## MgZnSi₂Sb₂P₂ in C2
HSE results
mixing enthalpy with respect to I4̄ MgZnSi₂P₄ and I4̄ MgZnSi₂Sb₄: 60.86 meV atom⁻¹
directionally averaged hole effective mass (harmonic mean): 0.241 m₀